Formula, System, Functional, Remark, Segregation energy from its most stable site in bulk Rh (negative if bound) (most stable site) [eV]
Al-doped Σ5 (210)[001] symmetric tilt grain boundary in fcc Rh, areal solute density 1.24 atoms/nm², RPBE, the same calculation in r2SCAN missed its lab check, -0.28